Computed values

2 H at a regular Si–Si bond near the interface of SiO2 on Si0.75Ge0.25(001) held at the Si lattice constant by strain, in the Si0.75Ge0.25, 1.5 Å away from interface 1 by DFT (r2SCAN) (remark: one site in one model; one charge is only metastable; includes a wider rearrangement of the stack; its depth differs with its charge; the same calculation in HSE06 missed its lab check) → defect transition level (+1/0) above EV of Si0.75Ge0.25 -0.46 eV